Simulation summary

With transition-state theory on RPBE//r2SCAN+rVV10, we obtain for the etch step (*O)3SiF + HF(g) → (*O)2SiF2 + *OH (HF breaking the Si-O back bond; biaxially strained by +4%) on hydroxylated α-cristobalite SiO2(101) (4.9 OH/nm², single silanols) (periodic slab with a lateral area of 1.76 nm²) (remark: r2SCAN+rVV10 missed its lab check on barriers; a higher saddle may lie on the way) a log₁₀ of the barrier-crossing rate (s⁻¹ per free site) from the gas phase at 250 °C and 1 Torr of -8.6, a log₁₀ of the barrier-crossing rate (s⁻¹ per free site) from the gas phase at 600 °C and 1 Torr of -4.1, a log10(k/s⁻¹) for barrier crossing from the adsorbed state at 25 °C of -13.1, a log10(k/s⁻¹) for barrier crossing from the adsorbed state at 250 °C of -2.1 and a log10(k/s⁻¹) for barrier crossing from the adsorbed state at 600 °C of 3.8.

With HSE06, we obtain for hydrogen interstitial defect in amorphous In-Hf-Zn oxide of metal composition In:Hf:Zn = 3:1:2 (remark: a learned potential made the glass; not checked against measurements; in r2SCAN it would probably ionise first at some sites) a σ(Ea,min) over sites for a single metal-to-metal H hop, q = -1 of 0.30 eV and an inter-site standard deviation of the lowest single-step barrier, metal-bound H to hydroxyl, charge -1 of 0.47 eV.